First-principles data

1. a-InGaZnO₄ at a low density of 4.75 g/cm³, Zn atom (neighbours O at 1.84, 1.87 and 2.00 Å; nearest metal Zn at 2.93 Å), defect-free, quenched sample 8: r²SCAN ΔSCF (remark: not checked against measurements; a learned potential made the glass) ΔBE(Zn 2p) relative to the Zn mean in the defect-free film 0.48 eV
2. Ga-Zn-O in the amorphous phase (Ga:Zn at. ratio 1:5), Zn atom (neighbours O at 1.87, 1.91 and 1.97 Å; nearest metal Ga at 2.88 Å; 2.3 Å from the defect) at an O vacancy (charge +2; the missing O was bonded to 1 Ga and 3 Zn; nearest metals Zn at 2.1 Å, Zn at 2.2 Å, Zn at 2.3 Å, Ga at 2.4 Å and Zn at 3.5 Å): r²SCAN ΔSCF (remark: not checked against measurements; a learned potential made the glass; includes a lasting rearrangement of the glass; without the cell's charged background, about 0.2 eV higher per unit of positive charge) ΔBE(Zn 2p) relative to the Zn mean in the defect-free film 1.13 eV
3. In-Zn-O in the amorphous phase (In:Zn at. ratio 1:3), Zn atom (neighbours O at 1.93, 1.95 and 2.00 Å; H at 1.69 Å; nearest metal Zn at 2.85 Å; 1.69 Å from the defect) at an O vacancy holding one H (charge +1; as H on metal; the missing O was bonded to 2 In and 2 Zn; nearest metals Zn at 1.8 Å, In at 2.2 Å, In at 2.4 Å, Zn at 2.6 Å and Zn at 3.0 Å): LAK ΔSCF on r²SCAN geometries (remark: not checked against measurements; a learned potential made the glass; without the cell's charged background, about 0.2 eV higher per unit of positive charge) ΔBE(Zn 2p) relative to the Zn mean in the defect-free film 0.28 eV
4. amorphous HfO2 on amorphous InGaZnO4, Zn atom (bonded to 3 O at 1.84 to 2.00 Å; 0.5 Å into the amorphous InGaZnO4 from the interface) in a stack: PBEsol ΔSCF on HSE06 geometries (remark: atoms' shifts narrowly missed their lab check; one small model of the interface) Zn 2p CLS vs. mean BE inside a-InGaZnO₄ -0.33 eV, ΔEB(Zn 2p, initial state) relative to the amorphous InGaZnO₄ interior mean -0.18 eV, final-state contribution to the Zn 2p core-level shift relative to the mean line inside the amorphous InGaZnO₄ -0.15 eV